Computed values

the reaction CH* → C* + H* on Al/Co-terminated CoAl(110) / harmonic transition-state theory on r2SCAN+rVV10//rev-vdW-DF2 (remark: the same calculation in rev-vdW-DF2 missed its lab check on barriers; the slab's lower magnetic state isn't used) / lg(k_fwd/s⁻¹) at 200 °C: 4.9 / lg(k_fwd/s⁻¹) at 300 °C: 6.3 / lg(k_fwd/s⁻¹) at 400 °C: 7.3
reaction CH3C(CH2)NC(CH3)NC(CH2)CH2(a) → CH2C(CH2)NC(CH3)NC(CH2)CH2(a) + H(a) on δ-Ni2Si(100), Ni termination, b < a < c axis convention / harmonic transition-state theory on r2SCAN+rVV10//rev-vdW-DF2 (remark: the same calculation in rev-vdW-DF2 missed its lab check on barriers) / lg(k_fwd/s⁻¹) at 200 °C: 6.1 / lg(k_fwd/s⁻¹) at 300 °C: 7.2 / lg(k_fwd/s⁻¹) at 400 °C: 8.0 / log10 of the backward rate constant in site⁻¹ s⁻¹ at 300 °C and unit coverages: 8.7
bond scission in adsorbed NCCN to give 2 CN* on Ru(0001) / harmonic transition-state theory on rev-vdW-DF2 (remark: this method missed its lab check on barriers) / lg(k_fwd/s⁻¹) at 200 °C: 8.3 / lg(k_fwd/s⁻¹) at 300 °C: 9.1 / lg(k_fwd/s⁻¹) at 400 °C: 9.6 / log10 of the backward rate constant in site⁻¹ s⁻¹ at 300 °C and unit coverages: -1.4
the reaction CH3C* → CH3* + C* on Si-terminated tetragonal WSi2(112) / harmonic transition-state theory on optB88-vdW//rev-vdW-DF2 (remark: the same calculation in rev-vdW-DF2 missed its lab check on barriers) / lg(k_fwd/s⁻¹) at 200 °C: -10.2 / lg(k_fwd/s⁻¹) at 300 °C: -6.1 / lg(k_fwd/s⁻¹) at 400 °C: -3.1